Crystal & Symmetry & Theory & Result \\
\hline
PbOs(PO4)2 & No. 12 & r2SCAN & theoretical band gap 0.60 eV \\
Sc2AgZn3 & No. 25 & r2SCAN & colour CIELAB (L*) 77; colour CIELAB (a*) 6; colour CIELAB (b*) 7; colour CIELAB (C*) 9 \\
C14H14ClNO4 & No. 2 & r2SCAN+rVV10 & field gradient Vzz (N) -9.38 ×10²¹ V/m²; field gradient's asymmetry (N) 0.06; quadrupole coupling size (N) 4.64 MHz; highest NQR line (N) 3.55 MHz; field gradient Vzz (Cl) 34.8 ×10²¹ V/m²; field gradient's asymmetry (Cl) 0.23 \\
Ba2Te3 & No. 2 & HSE06 & theoretical band gap 1.45 eV \\
Sc3RuGa3Sn2 & No. 189 & r2SCAN & nearest neighbours (Ru–Ga) 2.61 Å; nearest neighbours (Sc–Ru) 2.69 Å; nearest neighbours (Ga–Sn) 2.79 Å \\
Fe2Rh4ZnAl & P4/mmm & r2SCAN & interband ε2 (0.5 eV) 6.7; interband ε2 (0.75 eV) 10; interband ε2 (1 eV) 16; interband ε2 (1.25 eV) 23; interband ε2 (1.5 eV) 35; interband ε2 (2 eV) 31 \\
Fe4RhPd & No. 216 & r2SCAN & log moment slope with log volume 0.46; hydrostatic bulk modulus 184 GPa \\
CuMn5O12 & No. 12 & r2SCAN+U+rVV10 & field gradient Vzz (Cu) 9.48 ×10²¹ V/m²; field gradient's asymmetry (Cu) 0.43; quadrupole coupling size (Cu) 50.4 MHz; highest NQR line (Cu) 26.0 MHz \\